DFT results

1. AlCuTi2 in Cmmm, No. 65, P = 2 GPa: EAM (force field) mean atomic volume 16 Å³ per atom
2. SnTi2Ba3O9 in Cmmm, No. 65, (001) biaxial strain, ε = -1%: MACE-MPA-0 (machine-learned potential) energy relative to the unstrained structure 2.567 meV atom⁻¹, average in-plane normal stress (+ tensile, − compressive) -3.102 GPa
3. InSc2Y3N6 in P3m1, No. 156: PET-OMAD-S (machine-learned potential) ΔH_f -1.6 eV/atom
4. ZrHfLaKO6 in F-43m, No. 216: WC (remark: doubtful: it includes the strain energy of another functional's geometry) ΔH_f -3.4 eV/atom
5. MnNa6P4 in P63mc, No. 186: PBE unit cell dimension a 9.043 Å, lattice parameter c 7.046 Å
6. ordered Hf0.5Ti0.5Si in P21/m, No. 11, (100) in-plane biaxial strain of +3%, no out-of-plane cell relaxation: PBEsol electronic DOS in a window of about ±0.2 eV centered on the Fermi energy 0.307 states/eV per atom, energy relative to the unstrained structure 31.05 meV atom⁻¹, average in-plane normal stress (+ tensile, − compressive) 9.639 GPa
7. MnFe2Pt2Co7 in Pmm2: r²SCAN electronic DOS in a window of about ±0.4 eV centered on the Fermi energy 0.764 states/eV per atom, near-E_F spin polarization -58.39 %, maximum atom-resolved spin moment 3.744 μB
8. V2MoNbSe8 in Pmmm, No. 47: r²SCAN (remark: doubtful: it includes the strain energy of another functional's geometry) ΔH_f -0.6 eV/atom
9. MoKS2 in P-1, No. 2, uniaxial strain ∥ [100]: -2%: PBEsol unit cell dimension a 6.620 Å, lattice constant b 6.877 Å, lattice parameter c 7.506 Å, crystallographic density D_x 4.398 g cm⁻³, mean distance to the closest neighbouring atom 2.537 Å, shortest bond length from S to its first coordination sphere 2.359 Å
10. VAsBr, nanosheet: HSEsol net magnetization 0.3 Bohr magnetons per atom
11. TiHfSrBaO6 in P4/mmm, No. 123: HSE06 computed VBM–CBM gap 3.9 eV
12. LiCNi3 in Pm-3m, No. 221: MACE-MPA-0 (machine-learned potential) bulk elastic modulus 167 GPa
13. Cd2SnGeAs4 in C2: r²SCAN mean atomic volume 27 Å³ per atom
14. Ru4NbTaTi2 in P4/mmm, No. 123, uniaxial strain ∥ [110]: -1%: r²SCAN mean atomic volume 15 Å³ per atom
15. AlB2-type MoB2, (0001) biaxial strain, ε = -1%: PBEsol lowest zone-center optical phonon frequency (negative if imaginary) 315.7 cm-1
16. SnHfPb2O6 in P4/mmm, No. 123: rSCAN (remark: doubtful: it includes the strain energy of another functional's geometry) ΔH_f -2.2 eV/atom